Calculated properties

| Crystal | Space group | Theory | E_f [eV/atom] |
|---|---|---|---|
| Ta2V3Mo | R-3m | DFT (r2SCAN) | -0.2 |
| InAgCuPt | #216 | DFT (r2SCAN) | -0.2 |
| Ni3V | #59 | DFT (r2SCAN) | -0.2 |
| HfZrAl2 | Amm2 | DFT (r2SCAN) | -0.5 |
| InAgSc2 | #123 | DFT (r2SCAN) | -0.4 |
| KLuS2O8 | #148 | DFT (r2SCAN) | -2.2 |
| (C4H4N2)(C4H4O4) | #2 | r²SCAN+rVV10 | -0.4 |
| Fr2GeS3 | #12 | r²SCAN+rVV10 | -1.1 |
| Zn2Cu4Sr3 | #12 | DFT (r2SCAN) | -0.1 |
| Rb3InSe3 | C2/m | r²SCAN+rVV10 | -1.2 |
| Sn2Ir3La | #191 | DFT (r2SCAN) | -0.5 |
| Pt5As | C2/m | DFT (r2SCAN) | -0.1 |